Q: What does DFT (r2SCAN) give for InZnNiPd (110) (space group F-43m) (4.3 Å thin film)?
A: The average distance from each atom to its closest neighbor is 2.537 Å, the distance between the top and bottom atomic planes of the slab is 2.773 Å and the shortest interatomic contact is 2.459 Å.

Task: estimate the DFT (PBEsol) result for GaAlSb2 (space group Pca21).
Answer: formation energy from the elements 0.0 eV/atom

Task: estimate the DFT (PBEsol) result for Pd₃RhHf₄ (space group Pm).
Answer: N(E) within ~0.4 eV of EF 0.764 states/eV per atom

Q: What does DFT (PBEsol) give for the (101) surface of Fe8Si (space group I4/mmm) (6.2 Å film)?
A: The N(E) within ~0.2 eV of EF is 1.012 states/eV per atom, the DOS spin polarization near EF is -36.69 % and the max. atomic spin moment ms is 2.687 μB.